Q: What does r2SCAN+D3(BJ) give for Hf2Sn3S9Se (Cm)?
A: The cell parameter a is 13.51 angstrom, the lattice constant b is 3.655 angstrom, the length of lattice vector c is 14.06 angstrom, the volumetric mass density is 5.174 g/cm³, the mean nearest-neighbour (NN) spacing is 2.557 angstrom and the angle β between the conventional lattice vectors a and c is 92.45 °.